According to DD-PBE0 on HSE06 geometries, Sc on Si's site in 4H-SiC (space group P63mc) (4H polytype, charge 0, spin 1/2, on the quasi-cubic site of Si, about Cs symmetry, nucleus: C with 4 Si at 1.87 to 1.90 Å, 2.82 Å from the atom with the most spin, mean of 2 alike) has an isotropic ¹³C hyperfine coupling constant of 9.33 MHz, a ¹³C anisotropic hyperfine parameter b (A∥ = a + 2b) of 7.73 MHz and a Voronoi spin population of the atom of 0.068 electrons.
According to DFT (PBEsol), a single Bi adatom at a triangular-microfacet step edge (B step) on the (0001) face of Ti (remark: the same calculation in r2SCAN+rVV10 missed its lab check on metal adatoms) has an adsorption energy at the step foot, relative to the free atom (negative = bound) of -4.945 eV.